- HCl-modified (2.8 nm⁻²) reconstructed a-SiO$_{2}$ surface with free OH, recoil ejection of H2O from the surface, non-covalently held H$_{2}$O, kicked as one body along the outward surface normal, O depth 0.83 Å from the topmost atom, 1.45 nm² cell, 0 K: r2SCAN (remark: not checked against measurements; a learned potential made the glass) E$_{removal}$ (neutral H$_{2}$O to infinite separation, unrelaxed) 1.00 eV
- monoclinic HfO$_{2}$(-111), initially bare, with O replaced by 2 F at 10.7 per nm², recoil ejection of HfF2 from the surface, center-of-mass impulse on HfF$_{2}$ along the outward normal, with its Hf atom 1.63 Å below the highest atom and 4 Hf-F bonds to the substrate, cell area 1.31 nm², T = 0 K: RPBE on r²SCAN geometries (remark: not checked against measurements) E$_{removal}$ (neutral HfF$_{2}$ to infinite separation, unrelaxed) 13.45 eV